First-principles data

According to DFT (PBEsol), ordered Sn0.2Ge0.8Se0.3S0.3Te0.4 (space group Amm2) (remark: doubtful: the cell and its end members may not have kept one structure) has an energy of mixing from SnGe4Se3Te2 and SnGe4S3Te2 in the I4mm structure of 3.114 meV/atom.